m-hafnium oxide, O monovacancy next to a Sn-for-Hf substitution, charge -1, spin 1/2, on the O site with 3 Hf at a mean 2.08 Å, about C1 symmetry, nucleus: O with 2 Hf at 2.00 to 2.09 Å and 1 Sn at 2.12 Å, 2.12 Å from the atom with the most spin / HSE06 / isotropic hyperfine parameter a for ¹⁷O -36.0 MHz / A_dip(¹⁷O) (A∥ = A_iso + 2A_dip) -5.26 MHz / ¹⁷O nuclear quadrupole coupling e²Qq/h -2.10 MHz / η 0.56 / atomic spin population (Voronoi partitioning) 0.039 electrons / s contribution to the site's PAW-sphere spin magnetisation 0.004 electrons
anatase titanium dioxide (space group I41/amd), Cu-for-Ti substitution, charge +2, spin 5/2, about Cs symmetry, nucleus: O with 2 Ti at 1.92 to 1.95 Å and 1 Cu at 1.98 Å, 1.98 Å from the atom with the most spin, mean of 2 alike / r2SCAN on HSE06 geometries (remark: a lower, rearranged state exists; in a test radical the isotropic part was over 25% off the all-electron value) / isotropic hyperfine parameter a for ¹⁷O -15.1 MHz / A_dip(¹⁷O) (A∥ = A_iso + 2A_dip) -4.70 MHz
theta-alumina, F-for-O substitution, charge 0, spin 1/2, on the O site with 3 Al at a mean 1.79 Å, about Cs symmetry, nucleus: O with 3 Al at 1.76 to 1.87 Å, 3.05 Å from the atom with the most spin / HSE06 (remark: this charge is never the stable one) / isotropic hyperfine parameter a for ¹⁷O -29.7 MHz / A_dip(¹⁷O) (A∥ = A_iso + 2A_dip) -3.53 MHz / ¹⁷O nuclear quadrupole coupling e²Qq/h 3.24 MHz / η 0.20 / atomic spin population (Voronoi partitioning) 0.041 electrons / s contribution to the site's PAW-sphere spin magnetisation 0.003 electrons
sinoite (disilicon dinitride oxide), interstitial H atom next to O on the N site, charge +1, spin 1/2, about C1 symmetry, nucleus: O with 2 Si at 1.60 to 1.65 Å, 2.34 Å from the atom with the most spin / HSE06 (remark: this charge is never the stable one) / isotropic hyperfine parameter a for ¹⁷O -26.5 MHz / A_dip(¹⁷O) (A∥ = A_iso + 2A_dip) -5.19 MHz / ¹⁷O nuclear quadrupole coupling e²Qq/h -5.48 MHz / η 0.16 / atomic spin population (Voronoi partitioning) 0.030 electrons / s contribution to the site's PAW-sphere spin magnetisation 0.003 electrons
InGaZnO4 (space group P2/m), Tc on Ga's site, Ga and Zn ordered in rows, charge +3, spin 1/2, about Cs symmetry, nucleus: O with 1 Tc at 1.76 Å, 1 Ga at 2.09 Å and 1 Zn at 2.23 Å, 1.76 Å from the atom with the most spin, mean of 2 alike / PBEsol on HSE06 geometries / isotropic hyperfine parameter a for ¹⁷O -1.29 MHz / A_dip(¹⁷O) (A∥ = A_iso + 2A_dip) -6.09 MHz / ¹⁷O nuclear quadrupole coupling e²Qq/h -2.75 MHz / atomic spin population (Voronoi partitioning) 0.029 electrons
bixbyite In2O3 (space group Ia-3), interstitial H next to interstitial O, charge 0, spin 1/2, about C1 symmetry, nucleus: O with 4 In at 2.16 to 2.22 Å, 2.52 Å from the atom with the most spin / r2SCAN on HSE06 geometries (remark: this charge is never the stable one; in a test radical the isotropic part was over 25% off the all-electron value) / isotropic hyperfine parameter a for ¹⁷O -26.7 MHz / A_dip(¹⁷O) (A∥ = A_iso + 2A_dip) -19.3 MHz
β-gallium oxide, Mg-for-Ga substitution, charge 0, spin 1/2, on the Ga site with 6 O at a mean 2.00 Å, about C1 symmetry, nucleus: O with 3 Ga at 1.84 to 1.96 Å, 3.05 Å from the atom with the most spin / r2SCAN on HSE06 geometries (remark: in a test radical the isotropic part was over 25% off the all-electron value) / isotropic hyperfine parameter a for ¹⁷O -6.27 MHz / A_dip(¹⁷O) (A∥ = A_iso + 2A_dip) -6.38 MHz
cubic Y2O3 (space group Ia-3), vacancy of O next to a vacancy of O, charge +1, spin 1/2, about C2 symmetry, nucleus: O with 4 Y at 2.23 to 2.34 Å, 4.68 Å from the atom with the most spin, mean of 2 alike / r2SCAN on HSE06 geometries (remark: in a test radical the isotropic part was over 25% off the all-electron value) / isotropic hyperfine parameter a for ¹⁷O 6.21 MHz / A_dip(¹⁷O) (A∥ = A_iso + 2A_dip) 1.04 MHz